Within r2SCAN+rVV10, TiVSnC (P-3m1) is found to have a formation enthalpy of -0.63 eV/atom. Within r²SCAN, Li5AsS4Cl2 (Amm2) is found to have an average volume per atom of 19.1 Å3/atom.